Calculated properties

| Crystal | Space group | Functional | Result |
|---|---|---|---|
| AuHf2 | I4/mmm | DFT-r2SCAN | D(E) averaged from about 0.2 eV below to about 0.2 eV above E_F 0.308 states/eV per atom; average Fermi velocity 5.520 10⁵ m/s; directionally averaged bare plasma frequency 3.817 eV; in-plane Drude plasma frequency 4.079 eV; c-axis Drude plasma frequency 3.229 eV; ρ × λ (directional average) 22.02 10⁻¹⁶ Ω m² |
| Ga2Re | P63/mmc | DFT-r2SCAN | D(E) averaged from about 0.2 eV below to about 0.2 eV above E_F 0.331 states/eV per atom; directionally averaged bare plasma frequency 3.665 eV; in-plane Drude plasma frequency 3.867 eV; c-axis Drude plasma frequency 3.222 eV; ρ × λ (directional average) 18.13 10⁻¹⁶ Ω m²; in-plane ρλ product 17.02 10⁻¹⁶ Ω m² |
| GeSiW | I4mm | DFT (LDA) | D(E) averaged from about 0.2 eV below to about 0.2 eV above E_F 0.162 states/eV per atom; average Fermi velocity 5.021 10⁵ m/s; directionally averaged bare plasma frequency 2.837 eV; in-plane Drude plasma frequency 2.656 eV; c-axis Drude plasma frequency 3.170 eV; ρ × λ (directional average) 42.33 10⁻¹⁶ Ω m² |
| alpha-scandium | - | PW91 | D(E) averaged from about 0.2 eV below to about 0.2 eV above E_F 1.989 states/eV per atom; average Fermi velocity 2.349 10⁵ m/s; directionally averaged bare plasma frequency 3.835 eV; in-plane Drude plasma frequency 3.129 eV; c-axis Drude plasma frequency 4.954 eV; ρ × λ (directional average) 8.873 10⁻¹⁶ Ω m² |
| PtRu5 | R32 | DFT-PBE | D(E) averaged from about 0.2 eV below to about 0.2 eV above E_F 0.900 states/eV per atom |
| Zr2TiC3 | I4/mmm | optB88-vdW | D(E) averaged from about 0.2 eV below to about 0.2 eV above E_F 0.136 states/eV per atom |
| D022 VAl3 | I4/mmm | DFT-r2SCAN | D(E) averaged from about 0.2 eV below to about 0.2 eV above E_F 0.157 states/eV per atom; average Fermi velocity 2.245 10⁵ m/s |
| C2NbTa | P4/mmm | TPSS | D(E) averaged from about 0.2 eV below to about 0.2 eV above E_F 0.335 states/eV per atom; average Fermi velocity 8.582 10⁵ m/s |